* gaseous GeEtCl2, name: dichloro(ethyl)germanium: ωB97X-D3(BJ) ZPE correction 1.866 eV
* gaseous TaF(NH2)⁺, triplet, cation of: amidofluorotantalum: ωB97X-D3(BJ) (remark: a ground state's spin is unsure) ZPE correction 0.729 eV, lowest harmonic frequency 122 cm⁻¹, highest harmonic vibrational frequency 3580 cm⁻¹